Calculated properties

When Co1 Li8 O6 (P63cm) is calculated with r²SCAN, the E_form is -1.86 eV per atom.
When Ba1 Be2 Sb2 (P-3m1) is calculated with r²SCAN, the E_form is -0.40 eV per atom.
We ran GGA-PBEsol on Nb13 Ti4 (I4/m) and found that its E_form is 0.04 eV per atom.
When F4 Mo1 Sr1 (I4/mcm) is calculated with r2SCAN+U, the E_form is -3.26 eV per atom.